First-principles data

Crystal, Space group, Method, Remark, Energy of mixing from WAlO4 and WAlS4 in the Cmmm structure [meV/atom]
W2Al2SO7, "Imm2, no. 44", AM05, doubtful: the cell and its end members may not have kept one structure, 196.6